Simulation summary

clean Ru(0001), methoxo(methyl)bis(methylcyclopentadienyl)hafnium adsorbed on a full inhibitor layer of butanethiol (bound by BuSH → C4H9S* + ½ H2; 5.7 per nm²), less one molecule per cell,, 1.57 nm² periodic slab, gas held at 10 Pa
functional: transition-state theory on rev-vdW-DF2//r2SCAN+rVV10
remark: not checked against measurements; with estimated vibrations
log10 of the equilibrium site occupancy (fraction of sites) by the intact molecule at 250 °C, neglecting reactions: -9.2

clean Cu(111), MoCl5 adsorbed on a full inhibitor layer of butylphosphonic acid (bound by BuPO3H2 → PC4H10O3* + ½ H2; 5.4 per nm²), less one molecule per cell,, 1.48 nm² periodic slab, gas held at 10 Pa
functional: transition-state theory on optB88-vdW//r2SCAN+rVV10
remark: not checked against measurements; each molecule is taken to wait as the bound ion; the adsorbed precursor is ionized, so this holds only at about one per cell; the reference layer relaxed to a lower form; with estimated vibrations
log10 of the equilibrium site occupancy (fraction of sites) by the intact molecule at 400 °C, neglecting reactions: -4.8

a-Si3N4 with an areal density of 4.3 per nm² for NH2 and 4.3 per nm² for NH, methoxo(methyl)bis(methylcyclopentadienyl)hafnium adsorbed on a full inhibitor layer of acetylacetone (enol) (bound by Hacac + NH2* → C5H7O2* + NH3; 3.4 per nm²), 1.16 nm² periodic slab, gas held at 10 Pa
functional: transition-state theory on HSE06-D3(BJ)//r2SCAN+rVV10
remark: not checked against measurements; one patch of a glass that a learned potential made; the slab has a lower form; with estimated vibrations
log10 of the equilibrium site occupancy (fraction of sites) by the intact molecule at 250 °C, neglecting reactions: -7.8

amorphous MoO3 with 4.1 OH per nm² (a model of molybdenum's native oxide), MoO2Cl2 adsorbed on a full inhibitor layer of butylphosphonic acid (bound by BuPO3H2 + OH* → PC4H10O3* + H2O; 3.4 per nm²), 1.46 nm² cell, gas at 10 Pa
functional: transition-state theory on r2SCAN+rVV10
remark: not checked against measurements; one patch of a glass that a learned potential made; with estimated vibrations
log10 of the equilibrium site occupancy (fraction of sites) by the intact molecule at 400 °C, neglecting reactions: -9.0

amorphous SiO2 with 4.1 OH per nm², HfCl4 adsorbed on a full inhibitor layer of butyltrihydroxysilane (bound by Si(nBu)(OH)3 + H* → SiC4H11O2* + H2O; 2.8 per nm²), 1.45 nm² cell, gas at 10 Pa
functional: transition-state theory on r2SCAN+rVV10
remark: not checked against measurements; one patch of a glass that a learned potential made; the slab has a lower form; with estimated vibrations
log10 of the equilibrium site occupancy (fraction of sites) by the intact molecule at 250 °C, neglecting reactions: 0.0

amorphous HfO2 with 6.7 OH per nm², HfI4 adsorbed, 1.19 nm² cell, gas at 10 Pa
functional: transition-state theory on HSE06-D3(BJ)//r2SCAN+rVV10
remark: not checked against measurements; one patch of a glass that a learned potential made
log10 of the equilibrium site occupancy (fraction of sites) by the intact molecule at 250 °C, neglecting reactions: 0.0

clean W(110), (cyclopentadienyl)trimethoxohafnium adsorbed on a full inhibitor layer of (dimethylamino)trimethylsilane (bound by SiMe3(NMe2) → SiC5H14N* + ½ H2; 2.0 per nm²), less one molecule per cell,, 1.48 nm² periodic slab, gas held at 10 Pa
functional: transition-state theory on rev-vdW-DF2//r2SCAN+rVV10
remark: not checked against measurements; with estimated vibrations
log10 of the equilibrium site occupancy (fraction of sites) by the intact molecule at 250 °C, neglecting reactions: 0.0

clean TiN (100) facet, bis(ethylcyclopentadienyl)ruthenium adsorbed on a full inhibitor layer of 3-hexyne (bound by hexyne → C6H9* + ½ H2; 2.8 per nm²), 1.78 nm² periodic slab, gas held at 10 Pa
functional: transition-state theory on rev-vdW-DF2//r2SCAN+rVV10
remark: not checked against measurements; its electronic state is in doubt; with estimated vibrations
log10 of the equilibrium site occupancy (fraction of sites) by the intact molecule at 250 °C, neglecting reactions: -8.9

amorphous Al2O3 with 7.2 OH per 100 Å² of surface, MoOCl4 adsorbed on a full inhibitor layer of acetylacetone (enol) (bound by Hacac + OH* → C5H7O2* + H2O; 3.6 per nm²), less one molecule per cell,, 1.11 nm² periodic slab, gas held at 10 Pa
functional: transition-state theory on rev-vdW-DF2//r2SCAN+rVV10
remark: not checked against measurements; a better pose may have been missed; one patch of a glass that a learned potential made; the slab has a lower form; with estimated vibrations
log10 of the equilibrium site occupancy (fraction of sites) by the intact molecule at 400 °C, neglecting reactions: -8.6